Simulation summary

VN (P$\bar{6}$m2, no. 187), Nb$_{\mathrm{V}}$; r2SCAN meta-GGA (remark: not checked against measurements); solution energy of Nb relative to bulk Nb and bulk V 0.67 eV
charge-compensated La/Sc co-doped polar orthorhombic ZrO$_{2}$ (Pca2_1) with La on 3.12% and Sc on 3.12% of cation sites and vacancies on 1.56% of O sites, zero stress, single Zr$_{30}$LaScO$_{63}$ SQS, homogeneous polarization switching via Pbcm, O ions crossing the cation planes; r2SCAN meta-GGA (remark: not checked against measurements); ferroelectric switching barrier 135.4 meV per formula unit; relative energy of the reversed state (initial state = 0, dopants not redistributed) -2.1 meV per formula unit; c-axis spontaneous polarization, half the polarization change on switching 66.7 μC cm⁻²
TiC (Fm$\bar{3}$m, no. 225), P bound to the Ti vacancy, P with 4 C in its coordination shell, host C pushed out of the lattice sites; PBEsol on rescaled r2SCAN geometries (remark: not checked against measurements; the lowest interstitial has a host atom off its site, which may take a high barrier to reach; in the undisturbed crystal it would dissolve less, bind to vacancies more strongly and perhaps move faster; the lone vacancy reconstructs, with host C displaced off the lattice sites); ZPE-uncorrected E$_{bind}$(P_i–vacancy) with attraction taken as positive 4.94 eV; E$_{b}$(P–vacancy) for interstitial P (positive = bound, incl. r²SCAN ZPE) 4.93 eV
C diffusion along the coincidence interface of Ir(111) with two sheets of graphene, 13 surface cells on 16 of graphene, rotated 13.9°, with graphene strained by -0.5% and -0.5%; r2SCAN+rVV10 (remark: the same calculation in r2SCAN missed its lab check; an idealized interface); energy of substitutional C relative to the lowest-energy C configuration there 1.96 eV; interstitial carbon energy relative to the most stable carbon state there 0.00 eV